Calculations on Ag1 Ce1 Cu1 Ge2 (I-4m2) (-1% (001) biaxial strain) with PET-OMat-S (machine-learned potential) yield an energy relative to the unstrained cell of 1.418 meV/atom and a mean in-plane stress, positive in tension of -1.190 GPa.
With DFT (PBEsol), we obtain for Ge1 Mn1 Rh1 (P-62m) (-2% [1-100] uniaxial strain) a net magnetic moment of 1.28 μB/atom.